DFT results

transition-state theory on r2SCAN+rVV10 gives the reaction O-H* + PH2(tBu) → O-PH(tBu)* + H2 (PH2(tBu) = (tert-butyl)phosphine) on a-HfO₂ with a surface OH coverage of 6.7 per nm² (1.19 nm² cell, gas at 10 Pa) (remark: this method missed its lab check on sticking probabilities; one patch of a glass that a learned potential made; other bonds change too; with estimated vibrations) a log10(net TOF / s⁻¹) at 150 °C, without competing reactions of -15.5, a log10(net TOF / s⁻¹) at 250 °C, without competing reactions of -12.8, a log10(net TOF / s⁻¹) at 350 °C, without competing reactions of -10.9 and a log10(net TOF / s⁻¹) at 450 °C, without competing reactions of -9.5. transition-state theory on rev-vdW-DF2//r2SCAN+rVV10 gives the reaction Hf(NMe2)4 → C8H23HfN4* + H* (by C-H scission; Hf(NMe2)4 = tetrakis(dimethylamido)hafnium) at a full inhibitor layer of aniline (bound by aniline → C6H6N* + ½ H2; 1.9 per nm²) on clean Ru(0001) (1.57 nm² cell, gas at 10 Pa) (remark: not checked against measurements; assumes that the H is carried off; with estimated vibrations) a log10(net TOF / s⁻¹) at 150 °C, without competing reactions of 0.5, a log10(net TOF / s⁻¹) at 250 °C, without competing reactions of -0.9 and a log10(net TOF / s⁻¹) at 350 °C, without competing reactions of -1.8. transition-state theory on HSE06-D3(BJ)//r2SCAN+rVV10 predicts that the reaction Ru(C6H6)(chd) → Ru(C6H6)* + chd (Ru(C6H6)(chd) = (benzene)(1,3-cyclohexadiene)ruthenium) at a full inhibitor layer of (dimethylamino)trimethylsilane (bound by SiMe3(NMe2) + H* → SiC3H9* + C2H7N; 2.8 per nm²) on a-SiO₂ with a surface OH coverage of 4.1 per nm² (1.45 nm² cell, gas at 10 Pa) (remark: not checked against measurements; a higher saddle may lie on the way; a spectator ligand has slipped on or left its metal; from a constrained structure, not a true saddle; one patch of a glass that a learned potential made; the constraint may raise the top; the slab has a lower form; the true top may be higher; with estimated vibrations) has a log10(net TOF / s⁻¹) at 150 °C, without competing reactions of -48.9, a log10(net TOF / s⁻¹) at 250 °C, without competing reactions of -39.8 and a log10(net TOF / s⁻¹) at 350 °C, without competing reactions of -33.6. transition-state theory on optB88-vdW//r2SCAN+rVV10 predicts that the reaction NH2* + tBuCOOH → O2CtBu* + NH3 (tBuCOOH = pivalic acid) on NH₂/NH-terminated amorphous Si₃N₄ (4.3 NH₂/nm², 4.3 NH/nm²) (1.16 nm² cell, gas at 10 Pa) (remark: r2SCAN+rVV10 missed its lab check on sticking probabilities; its edge-sharing tetrahedra may be unusually reactive; one patch of a glass that a learned potential made; the slab has a lower form) has a log10(net TOF / s⁻¹) at 150 °C, without competing reactions of 2.9, a log10(net TOF / s⁻¹) at 250 °C, without competing reactions of 2.3, a log10(net TOF / s⁻¹) at 350 °C, without competing reactions of 1.9 and a log10(net TOF / s⁻¹) at 450 °C, without competing reactions of 1.6. transition-state theory on r2SCAN+rVV10 gives the reaction C6H13S* + H2O → HexSH + OH* at a full inhibitor layer of hexanethiol (bound by HexSH → C6H13S* + ½ H2; 6.1 per nm²) on bare Cu(111) (1.48 nm² cell, gas at 10 Pa) (remark: this method missed its lab check on layers' densities and losses; a higher saddle may lie on the way) a log10(net TOF / s⁻¹) at 150 °C, without competing reactions of -13.5, a log10(net TOF / s⁻¹) at 250 °C, without competing reactions of -10.6, a log10(net TOF / s⁻¹) at 350 °C, without competing reactions of -8.8 and a log10(net TOF / s⁻¹) at 450 °C, without competing reactions of -7.4. transition-state theory on HSE06-D3(BJ)//r2SCAN+rVV10 gives the reaction [C2H3O2]* + Mo(MeCp)(CO)2(NO) → [C2H3O2]Mo(MeCp)(CO)(NO)* + CO (Mo(MeCp)(CO)2(NO) = dicarbonyl(methylcyclopentadienyl)(nitrosyl)molybdenum) at a full inhibitor layer of acetic acid (bound by AcOH + OH* → C2H3O2* + H2O; 5.4 per nm²), less one molecule per cell, on a-Al₂O₃ with a surface OH coverage of 7.2 per nm² (1.11 nm² cell, gas at 10 Pa) (remark: not checked against measurements; an unconfirmed saddle; one patch of a glass that a learned potential made; the reference layer relaxed to a lower form; the slab has a lower form; with estimated vibrations) a log10(net TOF / s⁻¹) at 150 °C, without competing reactions of -14.5, a log10(net TOF / s⁻¹) at 250 °C, without competing reactions of -12.0 and a log10(net TOF / s⁻¹) at 350 °C, without competing reactions of -10.2. transition-state theory on r2SCAN+rVV10 gives the reaction [C2H6N]* + HfCl4 → Cl* + [C2H6N]HfCl3 at a full inhibitor layer of bis(dimethylamino)dimethylsilane (bound by SiMe2(NMe2)2 → SiC4H12N* + C2H6N*; 1.3 per nm²) on bare W(110) (1.48 nm² cell, gas at 10 Pa) (remark: not checked against measurements; with estimated vibrations) a log10(net TOF / s⁻¹) at 150 °C, without competing reactions of -3.4, a log10(net TOF / s⁻¹) at 250 °C, without competing reactions of -3.0 and a log10(net TOF / s⁻¹) at 350 °C, without competing reactions of -2.6. transition-state theory on rev-vdW-DF2//r2SCAN+rVV10 predicts that the reaction Mo(NMe2)4 → C8H23MoN4* + H* (by C-H scission, on the surface's metal atoms; Mo(NMe2)4 = tetrakis(dimethylamido)molybdenum) at a full inhibitor layer of aniline (bound by aniline → C6H6N* + ½ H2; 4.5 per nm²) on bare TiN(100) (1.78 nm² cell, gas at 10 Pa) (remark: not checked against measurements; from a constrained structure, not a true saddle; its electronic state is in doubt; the final products' energy is unknown; the inhibitors move aside, over an unknown barrier; with estimated vibrations) has a log10(net TOF / s⁻¹) at 150 °C, without competing reactions of -52.7, a log10(net TOF / s⁻¹) at 250 °C, without competing reactions of -43.9 and a log10(net TOF / s⁻¹) at 350 °C, without competing reactions of -38.0. transition-state theory on rev-vdW-DF2//r2SCAN+rVV10 gives the reaction Mo(CO)6 → Mo(CO)5* + CO* at a full inhibitor layer of methanethiol (bound by MeSH → CH3S* + ½ H2; 7.8 per nm²), less one molecule per cell, on clean Mo(110) (1.54 nm² cell, gas at 10 Pa) (remark: not checked against measurements; from a constrained structure, not a true saddle; other bonds change too; the inhibitors move aside, over an unknown barrier; with estimated vibrations) a log10(net TOF / s⁻¹) at 150 °C, without competing reactions of -20.3, a log10(net TOF / s⁻¹) at 250 °C, without competing reactions of -17.1 and a log10(net TOF / s⁻¹) at 350 °C, without competing reactions of -14.9.